DFT results

r2SCAN+rVV10 with HSE06 band edges predicts that the cubic PbSe(100)/tetragonal Ca₄As₂O(001) interface (remark: this method missed its lab check) has a conduction-band offset (PbSe minus Ca₄As₂O) of -1.01 eV.
r2SCAN+rVV10 with HSE06 band edges predicts that the tetragonal Ca₂ZnN₂(110)/monoclinic BiVO₄(110) interface (remark: this method missed its lab check) has a conduction-band offset (Ca₂ZnN₂ minus BiVO₄) of 0.54 eV.
r2SCAN+rVV10 with HSE06 band edges predicts that the tetragonal PbClF(001)/SiC(110) (F4̄3m) interface (remark: this method missed its lab check) has a conduction-band offset (PbClF minus SiC) of 0.22 eV.
r2SCAN+rVV10 with HSE06 band edges gives the monoclinic La₂SiO₅(010)/cubic PbTe(100) interface (remark: this method missed its lab check) a conduction-band offset (La₂SiO₅ minus PbTe) of 3.51 eV.
r2SCAN+rVV10 with HSE06 band edges predicts that the cubic Bi₁₂GeO₂₀(110)/rhombohedral KNdTe₂(101̄4) interface (remark: 4f levels left out; this method missed its lab check) has a conduction-band offset (Bi₁₂GeO₂₀ minus KNdTe₂) of -0.58 eV.
r2SCAN+rVV10 with HSE06 band edges gives the orthorhombic KNbO₃(100)/cubic PbS(100) interface (remark: this method missed its lab check) a conduction-band offset (KNbO₃ minus PbS) of -0.08 eV.
r2SCAN+rVV10 with HSE06 band edges gives I4mm Pb2ZrTiO6(100) [perovskite (110)] on Fddd Ag2SO4(011) (remark: this method missed its lab check) a conduction-band offset (Pb₂ZrTiO₆ minus Ag₂SO₄) of 0.95 eV.
r2SCAN+rVV10 gives the tetragonal MgSiAs₂(001)/tetragonal AlInP₂(001) [zincblende (100)] interface, coincidence cell 3 (remark: not checked against measurements) a conduction-band offset (MgSiAs₂ minus AlInP₂) of -0.04 eV.
r2SCAN+rVV10 with HSE06 band edges gives the tetragonal Ag₄SiO₄(111)/cubic Bi₁₂GeO₂₀(110) interface a conduction-band offset (Ag₄SiO₄ minus Bi₁₂GeO₂₀) of -0.62 eV.
r2SCAN+rVV10 with HSE06 band edges predicts that the cubic Bi₄Ge₃O₁₂(110)/rhombohedral ZnTiO₃(101̄4) interface (remark: this method missed its lab check) has a conduction-band offset (Bi₄Ge₃O₁₂ minus ZnTiO₃) of 0.12 eV.
r2SCAN+rVV10 with HSE06 band edges predicts that the tetragonal CuInSe₂(110)/orthorhombic BiInO₃(100) interface (remark: this method missed its lab check) has a conduction-band offset (CuInSe₂ minus BiInO₃) of -1.20 eV.
r2SCAN+rVV10 with HSE06 band edges predicts that the tetragonal K₂PdCl₄(111)/tetragonal BiOBr(001) interface (remark: this method missed its lab check) has a conduction-band offset (K₂PdCl₄ minus BiOBr) of 1.04 eV.